Simulation summary

* Sc2Ti3N4 (space group P-3m1): r2SCAN ΔEf -1.87 eV atom⁻¹
* YZr₄O₉ (space group P1): r2SCAN+D3(BJ) cell volume per atom 12.1 Å3/atom
* CaAl₂As₂ (space group R3̄m): WC ΔEf -0.72 eV atom⁻¹
* Cd2HgZnTe4 (space group P3m1): r2SCAN min. optical phonon freq. at Γ (imag. as negative) 19.93 cm^-1, lattice thermal conductivity at 300 K, averaged over x, y and z 1.795 W/mK, basal-plane (⊥ c) lattice thermal conductivity at T = 300 K 1.990 W/mK, κL along the c axis at 300 K 1.407 W/mK, isotopically pure lattice thermal conductivity κ_pure at 300 K, averaged over x, y and z 1.813 W/mK
* Lu₃C (space group Immm), on the lattice of Y3C: PBEsol mean distance to the closest neighbouring atom 2.432 Å, average of the 2 shortest interatomic distances from the Lu site 2.437 Å
* ordered MgNi₂As₀.₅P₁.₅ (space group Amm2), +1.8% shear strain between [100] and [001]: MACE-MPA-0 (machine-learned potential) strain energy 0.026 meV/atom, shear stress τ 0.051 GPa
* ordered Hf₀.₂₅Zr₀.₇₅Al (space group Cm): PET-OMAD-S (machine-learned potential) polycrystalline shear modulus in the Voigt-Reuss-Hill approximation 62.42 GPa, aggregate Young's modulus Y (VRH) 155.9 GPa, ν (Hill average) 0.249, isotropic aggregate VP 5.529 km/s, isotropic aggregate VS 3.196 km/s, elastic-constant Debye temperature TD 395.7 K
* ordered Cd₀.₇₅Zn₀.₂₅Te (space group Amm2), +1.5% uniaxial strain along [100]: bond-order (force field) strain energy 1.029 meV/atom, uniaxial stress (tension positive) 0.686 GPa
* ordered Ga₀.₅Al₀.₅As₀.₂₅P₀.₇₅ (space group P3m1): HSE06 calculated smallest valence-to-conduction band gap at the same k-point 2.183 eV
* SrCaI4 (space group P2/m), +2% biaxial strain in the (100) plane, other dimensions held: SevenNet-0+D3(BJ) (machine-learned potential) min. optical phonon freq. at Γ (imag. as negative) 27.17 cm^-1
* wurtz-kesterite Ag₂ZnSiS₄, -3% uniaxial strain along [001]: MACE-MPA-0 (machine-learned potential) strain energy 2.762 meV/atom, uniaxial stress (tension positive) -1.317 GPa
* arsenic triselenide (As₂Se₃) (space group C2/m), -3% uniaxial strain along [100]: r2SCAN+D3(BJ) (remark: without LO-TO splitting) highest-frequency Γ mode without LO–TO splitting 251 cm^-1
* Cd₃Zn₃S₂Te₄ (space group Cm), +1% biaxial strain in the (001) plane: PBEsol cell volume per atom 28.1 Å3/atom
* Mo₂Si (space group I4/mcm), on the lattice of Ta2Si: PBEsol (remark: without LO-TO splitting) highest-frequency Γ mode without LO–TO splitting 409 cm^-1
* In4AlAs4Sb (space group R3m): HSE06 calculated E_gap 0.52 eV
* BaEu4Y (space group P4/mmm): SevenNet-l3i5 (machine-learned potential) polycrystalline shear modulus in the Voigt-Reuss-Hill approximation 6.25 GPa, aggregate Young's modulus Y (VRH) 16.50 GPa, C11 22.94 GPa, C12 6.79 GPa, C13 14.03 GPa, C33 24.57 GPa
* Ti₆O (space group P3̄1m), +2% uniaxial strain along [11-20]: CHGNet 0.3.0 (machine-learned potential) strain energy 0.659 meV/atom, uniaxial stress (tension positive) 0.638 GPa
* V₂Co (space group I4/mcm): HSE06 density of electronic states g(E) within roughly 0.4 eV on either side of the Fermi level 0.708 states/eV per atom
* lithium hafnium chloride (Li₂HfCl₆) (space group R3̄), -2% uniaxial strain along [11-20]: HSE06+D3 calculated E_gap 5.55 eV
* Hf2TiS6 (space group C2/m): rVV10 (remark: without LO-TO splitting) highest-frequency Γ mode without LO–TO splitting 332 cm^-1
* MgGa2GeO6 (space group R3): r2SCAN (remark: without LO-TO splitting) highest-frequency Γ mode without LO–TO splitting 703 cm^-1
* ordered Sn₀.₄Ge₀.₆ (space group R3m): r2SCAN crystallographic density Dx 5.471 g/cm³, mean distance to the closest neighbouring atom 2.558 Å, a-axis length 4.276 Å, lattice parameter c 52.37 Å, mean bond length at the Ge site for 4-fold coordination 2.591 Å
* ordered GeS₀.₂Se₀.₆Te₀.₂ (space group R3m): r2SCAN crystallographic density Dx 5.251 g/cm³, mean distance to the closest neighbouring atom 2.642 Å, a-axis length 3.945 Å, lattice parameter c 53.46 Å, average of the 6 shortest interatomic distances from the Ge site 2.915 Å
* Hf₂Sb (space group I4/mmm): PBEsol+SOC density of electronic states g(E) within roughly 0.2 eV on either side of the Fermi level 0.824 states/eV per atom, average Fermi velocity 3.157 10⁵ m/s
* LaCu (space group P6₃/mmc), on the lattice of LaIr: HSE06 density of electronic states g(E) within roughly 0.2 eV on either side of the Fermi level 1.064 states/eV per atom
* Y₃MoO₆ (space group R3̄): LAK largest atomic spin magnetic moment 2.516 μ_B
* LuCuSn (space group P6₃/mmc): r2SCAN+SOC density of electronic states g(E) within roughly 0.2 eV on either side of the Fermi level 0.300 states/eV per atom
* Sr₂Si₃Al₅ (space group P4̄m2), on the lattice of Sr2Ga3Al5: HISS (remark: doubtful) density of electronic states g(E) within roughly 0.2 eV on either side of the Fermi level 0.339 states/eV per atom
* chalcopyrite CdSiAs2 (space group I-42d), +4.5% shear strain between [110] and [001]: B3LYP+SOC (remark: without LO-TO splitting) highest-frequency Γ mode without LO–TO splitting 377 cm^-1
* TaNbWC₃ (space group Fmm2): r2SCAN a-axis length 4.432 Å, b lattice parameter 4.434 Å, lattice parameter c 13.32 Å, crystallographic density Dx 12.53 g/cm³, mean distance to the closest neighbouring atom 2.195 Å, mean bond length at the Ta site for 6-fold coordination 2.212 Å
* W₂RuNi (space group Pmm2), -1% uniaxial strain along [001]: PBEsol calculated E_gap 0.00 eV
* YCo₂Ge₂ (space group I4/mmm), +1.5% biaxial strain in the (001) plane: PBEsol min. optical phonon freq. at Γ (imag. as negative) 141.8 cm^-1